DFT-HSE06 predicts that SrBON(001) in P2_1/c (top layer O, then O and Sr2B2N, from the bulk band edges) has an ionization energy of 5.74 eV.

r2SCAN+rVV10 predicts that a disordered solid solution of Ta0.476Nb0.524Te2 in C2/m has an energy of formation of -0.49 eV/atom.

DFT-r2SCAN gives a pair made of F on the O site and N on the O site (F_{O}–N_{O}) in rutile tin dioxide (remark: F_O–N_O(+5) may not be converged; the host may rearrange around F_O–N_O(+5)) a transition level above valence band (+5/+1) of -0.49 eV.

r2SCAN with HSE06 band edges gives a Cu vacancy (Vac_{Cu}) in ilmenite-type CuVO3 in R-3 (growth conditions most conducive to defect formation) a formation energy with Fermi level at valence band top (charge 0) of 1.10 eV and a formation energy with Fermi level at valence band top (charge -1) of 1.14 eV.

DFT-r2SCAN gives a neutral Mn vacancy (V_{Mn}) in Sr4CaMn2O6S2 in P-4m2 (Mn-rich limit) a unrelaxed formation energy of 6.91 eV and a change of net moment of -7 μB.

r2SCAN+rVV10 with HSE06 band edges gives a Se vacancy (V_{Se}) in Ag2Ga2TeSe3 in C2 (4c (0.25, 0.23, 0.29)) an emission width at 300 K (hole capture at charge -1) of 0.22 eV.

r2SCAN+rVV10 gives neptunium triiodide(010) in Cmcm (top layer I, then 2 I) a cleavage energy of 15.7 meV/Å² and a tensile surface stress averaged over directions of 0.0 N/m.

r2SCAN with HSE06 band edges predicts that a vanadium vacancy (Vac_{V}) in vanadium pentoxide in Cc (4a site at x = 0, y = 0.13, z = 0, growth conditions giving the lowest defect formation energy) has a formation energy with Fermi level at valence band top (charge +3) of 0.02 eV, a formation energy with Fermi level at valence band top (charge +2) of 1.44 eV, a formation energy with Fermi level at valence band top (charge 0) of 5.34 eV, a formation energy with Fermi level at valence band top (charge -1) of 7.22 eV, a formation energy with Fermi level at valence band top (charge -2) of 9.78 eV and a formation energy with Fermi level at valence band top (charge -3) of 12.34 eV.